Computed values

r²SCAN run on Cu substituting for Si at the Σ11 (113)[1-10] symmetric tilt grain boundary in fluorite CoSi2, 1.07 solute atoms per nm² finished: minimum Cu-Si distance = 2.25 angstrom, minimum Cu-Co distance = 2.34 angstrom, solute-induced expansion normal to the boundary (relative to the clean boundary) = -0.01 angstrom